{"formula": "MnCoPd3Pt3", "sg": "P-4m2", "xc": "r2SCAN meta-GGA", "net magnetic moment [μB/atom]": 1.01}